Simulation summary

compound; case; functional; remark; result
low-cristobalite SiO2(101) with 4.9 single silanol groups per square nanometre; "reaction O-Mo(NMe2)3* → O-MoH(NMe2)2* + MeN=CH2 (β-hydride elimination; following O-H* + Mo(NMe2)4 → O-Mo(NMe2)3* + HNMe2; the grafted Mo is bonded to one O of the surface), in-plane supercell area 1.63 nm²"; r²SCAN+rVV10; -; "Mo-H distance at the transition state (a bond that the reaction forms) 1.71 Å; C-H distance at the transition state (a bond that the reaction breaks) 1.58 Å; Mo-N distance at the transition state (a bond that the reaction breaks) 1.93 Å; lower bound on the transition state's imaginary frequency 764 cm-1"
amorphous Al2O3 with 7.2 OH per nm², carrying the product of Mo(cht)(CO)3 → Mo(cht)(CO)2* + CO; reaction Mo(cht)(CO)2* + H2 → Mo(cht)(CO)2(H2) (which leaves the surface), in-plane cell area 1.11 nm²; r²SCAN+rVV10; "one patch of a glass that a learned potential made; the slab has a lower form"; "Mo-H distance at the transition state (a bond that the reaction forms) 2.34 Å; Mo-O distance at the transition state (a bond that the reaction breaks) 2.72 Å; lower bound on the transition state's imaginary frequency 169 cm-1; zero-point correction to the transition-state energy (relative to the separated reactants) 0.09 eV"